HfZrTiN3 (I4mm) by DFT-PBE → DOS within ~0.2 eV of E_F 0.346 states/eV per atom
NbSiAs (P4/nmm) by WC → DOS within ~0.2 eV of E_F 0.207 states/eV per atom
A15 Nb3Sb by DFT (r2SCAN) (remark: doubtful) → DOS within ~0.2 eV of E_F 0.429 states/eV per atom
β-brass (CuZn) (Pm-3m), +1% biaxial strain in the (111) plane by DFT-PBE → DOS within ~0.2 eV of E_F 0.245 states/eV per atom, average band velocity magnitude at E_F 12.92 10⁵ m/s